Computed values

Sr2GaO4 in I4/mmm, on the lattice of Sr2AlO4 | HSE06 (remark: doubtful: the average over energy may be far from the value at the Fermi level itself, and can even change the other way) | average DOS within approximately ±0.2 eV of the Fermi level: 0.900 states/eV per atom
iron platinum in Pmma, no. 51 | OFR2 | average DOS within approximately ±0.4 eV of the Fermi level: 0.787 states/eV per atom | maximum atom-resolved spin moment: 2.967 μ_B [lab value: FePt (CuAuI type, P4/mmm): ordered moment = 2.8 μB (for Fe, 300 K, atomically ordered)]
HfRu$_2$Si$_2$ in I4/mmm, no. 139 | HSE06 | formation energy: -0.93 eV/atom
barium titanium sulfide in R-3c, no. 167 | HSE06 | mass per unit volume: 4.235 g/cm3 | mean nearest-neighbor separation: 2.560 Å | a-axis lattice constant: 6.816 Å | lattice parameter c: 16.45 Å | mean distance d$_{avg}$ of the 6 nearest atoms from the Ti site: 2.411 Å
NbRuCu$_2$ in P4/mmm, no. 123 | r2SCAN (remark: doubtful) | ρ(300 K): 25.1 uOhm cm
Pd$_2$Si$_3$ in P6$_3$/mmc, no. 194 | PET-OMat-S (machine-learned potential) | wavenumber of the lowest-lying optical phonon at the Brillouin zone centre (negative if imaginary): 47.25 1/cm
LiFeF4 in Cmmm, +0.8% uniaxial strain along [100] | HSE06 | distance from Fe to its farthest first-shell neighbor: 1.983 Å | average lateral strain: -0.170 %
PbLaNaSeTe2 in Cmcm | LAK (remark: doubtful: it includes the strain energy of another functional's geometry) | formation energy: -1.13 eV/atom
SbSO3F in P21/m | WC | mean atomic volume: 17.2 Å³/atom
Be$_2$Sn$_2$PAs$_3$ in C2, no. 5 | MACE-MPA-0 (machine-learned potential) | formation energy: -0.20 eV/atom
Cu$_2$HgSiSeTe$_3$ in Cm, no. 8, uniaxial strain ε = -1.2% along [100] | PET-OMAD-S (machine-learned potential) | wavenumber of the lowest-lying optical phonon at the Brillouin zone centre (negative if imaginary): 33.06 1/cm
Cs3KAu2P2 in Pm | DSH+SOC | calculated E$_g$ (direct): 1.804 eV
Nb$_2$VC$_3$ in P-3m1, no. 164 | HSE06 | calculated E$_g$: 0.00 eV
MgIn$_2$ in C2/c, no. 15 | PBEsol | wavenumber of the lowest-lying optical phonon at the Brillouin zone centre (negative if imaginary): 25.33 1/cm
MgInGa$_4$Se$_8$ in F-43m, no. 216 | r2SCAN | formation energy: -0.65 eV/atom
HfTi$_3$Ga$_4$Sb$_4$ in I4mm, no. 107 | PET-OMat-S (machine-learned potential) | bulk modulus: 81 GPa
BiSbGeO$_5$ in Cm, no. 8 | HSE06 (remark: doubtful: it includes the strain energy of another functional's geometry) | enthalpy of mixing ΔH$_{mix}$ from the Cmc21 end members Bi$_2$GeO$_5$ and Sb$_2$GeO$_5$: 3.864 meV per atom
V$_2$Pd$_3$ in I4/mmm, no. 139 | LDA (VWN) | average DOS within approximately ±0.2 eV of the Fermi level: 1.021 states/eV per atom
In$_3$GaSbAs$_3$ in Amm2, no. 38, under biaxial strain of +3.6% in the (100) plane | PBEsol | wavenumber of the lowest-lying optical phonon at the Brillouin zone centre (negative if imaginary): 43.46 1/cm
Mg2Al2Te4Se in P-3m1, +0.5% uniaxial strain along [1-100] | r2SCAN+D3(BJ) | ΔE vs. the undeformed cell: 0.146 meV per atom | longitudinal stress in uniaxial tension (+) or compression (−): 0.329 GPa
MgGa$_2$SnN$_4$ in I-42m, no. 121 | HSE12s | CBM effective mass: 0.19 m_e
BaSrMo$_2$O$_8$ in Pm, no. 6, under biaxial strain of +1.6% in the (100) plane | LDA | mean atomic volume: 15.2 Å³/atom
Ta$_8$AlGaGe$_2$ in P422, no. 89 | LDA | average DOS within approximately ±0.4 eV of the Fermi level: 0.614 states/eV per atom
Au$_5$Ag in Cmmm, no. 65, uniaxial strain ε = +1% along [010] | BEEF-vdW | mean atomic volume: 18.6 Å³/atom
CaMgSe$_2$ in P-4m2, no. 115 | GW (G0W0@r2SCAN) | calculated E$_g$: 4.22 eV
YZrSnC in P-6m2, no. 187, constrained to the ScZrSnC lattice | HSE06 | calculated E$_g$: 0.00 eV
Ca$_2$HfNbSb$_4$ in P2/m, no. 10 | PBEsol | calculated E$_g$: 0.00 eV
Ta$_2$Cu in Fmmm, no. 69 | PBEsol | average DOS within approximately ±0.2 eV of the Fermi level: 0.712 states/eV per atom | mean magnitude of the group velocity on the Fermi surface: 4.679 10⁵ m/s | Hill-averaged shear modulus G$_H$: 62.20 GPa | Young's modulus (Voigt–Reuss–Hill average): 168.6 GPa | Poisson's ratio (Voigt–Reuss–Hill average): 0.355 | longitudinal wave velocity of the polycrystalline aggregate: 4.293 km s⁻¹
Pb$_2$CdS$_2$Se in P1, no. 1 | LDA | mean atomic volume: 24.5 Å³/atom
Ti$_8$Si$_5$C in I-4, no. 82 | optB88-vdW (remark: doubtful: it includes the strain energy of another functional's geometry) | formation energy: -0.59 eV/atom
Sr$_2$AuO$_2$Cl in R-3m, no. 166 | r2SCAN50 | calculated E$_g$ (direct): 6.831 eV
NbW in Fd-3m | HSE06 | wavenumber of the lowest-lying optical phonon at the Brillouin zone centre (negative if imaginary): 175.0 1/cm